First-principles data

- paraelectric Sn$_{2}$P$_{2}$S$_{6}$: r2SCAN field gradient Vzz (Sn) -10.1 ×10²¹ V/m², field gradient's asymmetry (Sn) 0.55, field gradient Vzz (P) 0.74 ×10²¹ V/m², field gradient's asymmetry (P) 0.87
- Zr$_{3}$MnAl$_{3}$Ge$_{2}$ (P$\bar{6}$2m): r2SCAN field gradient Vzz (Zr) -3.00 ×10²¹ V/m², field gradient's asymmetry (Zr) 0.85, quadrupole coupling size (Zr) 12.8 MHz, highest NQR line (Zr) 3.47 MHz, field gradient Vzz (Mn) -0.30 ×10²¹ V/m², field gradient's asymmetry (Mn) 0.07
- LaAlSi (I41md): r2SCAN field gradient Vzz (La) 1.28 ×10²¹ V/m², field gradient's asymmetry (La) 0.85, quadrupole coupling size (La) 6.39 MHz, highest NQR line (La) 1.26 MHz, field gradient Vzz (Al) 0.39 ×10²¹ V/m², field gradient's asymmetry (Al) 0.94
- V$_{2}$Mn$_{4}$Ga$_{3}$C$_{3}$ (C2/c): r2SCAN field gradient Vzz (V) 1.49 ×10²¹ V/m², field gradient's asymmetry (V) 0.13, quadrupole coupling size (V) 1.87 MHz, highest NQR line (V) 0.400 MHz
- LaCeBr$_{6}$ (P$\bar{6}$): r2SCAN+U field gradient Vzz (La) -4.34 ×10²¹ V/m², field gradient's asymmetry (La) 0.00, quadrupole coupling size (La) 21.6 MHz, highest NQR line (La) 4.63 MHz
- In$_{4}$AsP$_{3}$ (P$\bar{4}$3m): r2SCAN+rVV10 field gradient Vzz (In) 0.68 ×10²¹ V/m², field gradient's asymmetry (In) 0.00, quadrupole coupling size (In) 12.7 MHz, highest NQR line (In) 2.12 MHz, field gradient Vzz (As) 0.00 ×10²¹ V/m², field gradient Vzz (P) 0.60 ×10²¹ V/m²
- La15Mg4In (P4/mmm): r2SCAN field gradient Vzz (In) -0.02 ×10²¹ V/m²
- Y$_{3}$CoGa$_{3}$Ge$_{2}$ (P$\bar{6}$2m): r2SCAN field gradient Vzz (Ga) -9.07 ×10²¹ V/m², field gradient's asymmetry (Ga) 0.01, quadrupole coupling size (Ga) 37.5 MHz, highest NQR line (Ga) 18.8 MHz, field gradient Vzz (Ge) -11.8 ×10²¹ V/m², field gradient's asymmetry (Ge) 0.00